[HSE06] YHfNO2 (space group I212121), at 20 GPa: theoretical smallest valence-to-conduction band gap at the same k-point = 4.329 eV, reciprocal of the direction-averaged inverse hole effective mass = 0.980 m_0
[LAK] InAl4As4Sb (space group I-4m2), at 8 GPa: E_onset (α = 10 μm⁻¹) = 3.158 eV, reflectivity R(λ = 589 nm) = 27.40 %, refractive index at a wavelength of 589 nm = 3.197, optical extinction coefficient at a wavelength of 589 nm = 0.027, refractive index at a wavelength of 193 nm = 1.622
[B3PW91] Pd2Se3 (space group Cmcm): E_onset (α = 10 μm⁻¹) = 2.049 eV, reflectivity R(λ = 589 nm) = 39.62 %, refractive index at a wavelength of 589 nm = 4.317, optical extinction coefficient at a wavelength of 589 nm = 0.570, refractive index at a wavelength of 193 nm = 1.920, optical extinction coefficient at a wavelength of 193 nm = 1.588
[HSE06] TaNbInC (space group P-3m1): bulk modulus = 184 GPa
[HSE06] UPdSn (space group P63/mmc): heat of formation = -0.80 eV per atom
[GGA-PBEsol] Cs4CrSe4 (space group I-42m): magnetization M = 0.22 Bohr magnetons per atom
[GGA-PBEsol] RuFe3Zn4 (space group P4/mmm), on the lattice of RuFe3Al4: average nearest-neighbor distance = 2.487 angstrom, mean distance d_avg of the 14 nearest atoms from the Zn site = 2.663 angstrom
[HSE06] KInO2 (space group R-3m): theoretical smallest valence-to-conduction band gap at the same k-point = 3.890 eV
[HSE06] RhCoHgAl (space group F-43m): magnetization M = 0.38 Bohr magnetons per atom
[GGA-PBEsol] Co2Pd2Ni (space group I4mm): c11 = 373.7 GPa, c12 = 109.5 GPa, c13 = 180.3 GPa, c33 = 285.3 GPa, c44 = 119.8 GPa, VRH Poisson's ratio = 0.318
[r²SCAN] NbGeO4 (space group Cmmm), -1% biaxial strain in the (001) plane: DOS within ~0.2 eV of EF = 0.232 states/eV per atom, strain energy per atom = 3.320 meV atom⁻¹, avg. in-plane stress (+ = tension) = -4.778 GPa
[GGA-PBEsol] InAu3O6 (space group P-1) (remark: doubtful: it relaxed to a cell whose proportions differ from the given one's by over 8%; without LO-TO splitting): top zone-centre optical mode = 722 cm⁻¹
[GGA-PBEsol] Ca2LuNi7P3 (space group I-4m2): calculated density = 6.818 g cm⁻³, average nearest-neighbor distance = 2.384 angstrom, lattice parameter a = 3.848 angstrom, unit-cell edge length c = 24.97 angstrom, average distance from the Ni site to its first coordination shell = 2.437 angstrom
[HSE06] KHgBr3 (space group Pm-3m): volume = 34.5 A^3/atom
[r²SCAN] WPd3Cu2 (space group P4/mmm), +2% biaxial strain in the (001) plane: DOS within ~0.2 eV of EF = 0.512 states/eV per atom, strain energy per atom = 4.568 meV atom⁻¹, avg. in-plane stress (+ = tension) = 2.713 GPa
[GGA-PBEsol] SrNiCoSn2 (space group P4/nmm): DOS within ~0.2 eV of EF = 0.867 states/eV per atom
[rMS-RPBEl] Yb2Eu2Bi2O (space group I4/mmm) (remark: 4f moments left out): spin polarization near EF = 98.79 %, largest atomic spin magnetic moment = 6.637 μB
[PET-OMat-S (machine-learned potential)] Fe3PtNi4 (space group C2/m), -3% biaxial strain in the (010) plane: strain energy per atom = 14.74 meV atom⁻¹, avg. in-plane stress (+ = tension) = -7.043 GPa
[LDA] bcc iron (space group Im-3m): DOS within ~0.2 eV of EF = 0.957 states/eV per atom, mean Fermi speed = 4.226 10⁵ m/s, spin polarization near EF = 41.36 %, largest atomic spin magnetic moment = 2.097 μB [lab value: ordered moment = 2.175 μB (α, for Fe, 300 K, spin moment)]
[HSE06+D3] C10H3Br2Cl2IN2 (space group P1), at 2 GPa: theoretical E_gap = 3.92 eV
[LDA] SnHgSe2 (space group I-42d): heat of formation = -0.14 eV per atom
[MACE-MPA-0 (machine-learned potential)] HfCo2Ni2Ga3 (space group P-4m2): volume = 13.0 A^3/atom
[r²SCAN] TiAgBr6 (space group P-1): heat of formation = -1.02 eV per atom
[r²SCAN] Sr4Cr3O10 (space group I4/mmm), +1.6% biaxial strain in the (001) plane (remark: not the ground state): DOS within ~0.4 eV of EF = 0.424 states/eV per atom, spin polarization near EF = 99.87 %, largest atomic spin magnetic moment = 2.095 μB, strain energy per atom = 0.452 meV atom⁻¹, avg. in-plane stress (+ = tension) = 2.996 GPa
[r²SCAN] MgLa2SiO6 (space group R-3): volume = 11.0 A^3/atom
[TM] FeNi2B (space group Pnma), +1.5% biaxial strain in the (001) plane: magnetization M = 0.73 Bohr magnetons per atom
[r²SCAN] TiFeAs (space group P-62m) (remark: doubtful: the cells may be in different spin or electronic states, so their differences needn't come from the stated change): c44 = 108.6 GPa
[rigid-ion Morse (force field)] ordered Sn0.5Si0.5O2 (space group P312), P312 order with 88% unlike pairs (remark: doubtful): volume = 22.5 A^3/atom
[r²SCAN] In2Ga4AlSb7 (space group R3m), +4.5% biaxial strain in the (11-20) plane, other dimensions held: average nearest-neighbor distance = 2.764 angstrom, shortest In–X distance (X in the first shell) = 2.834 angstrom, longest In bond length in the first coordination shell = 2.949 angstrom
[SevenNet-l3i5 (machine-learned potential)] MoRu2Ni (space group P4/mmm), +1.6% uniaxial strain along [100], other dimensions held: strain energy per atom = 3.994 meV atom⁻¹, stress along the uniaxial loading direction (positive for tension) = 5.765 GPa
[r²SCAN] ordered Hf0.25Zr0.75O2 (space group C2/m): calculated density = 6.291 g cm⁻³, average nearest-neighbor distance = 2.090 angstrom, lattice parameter a = 9.709 angstrom, unit-cell edge length b = 6.493 angstrom, unit-cell edge length c = 4.858 angstrom, interaxial angle β in the conventional cell = 90.06 degrees
[TASK] Mg2SnS4 (space group I-42m): theoretical E_gap = 3.87 eV [lab value: Mg2SnS4 (orthorhombic, Pnma): band gap = 2.05 eV (approximate)]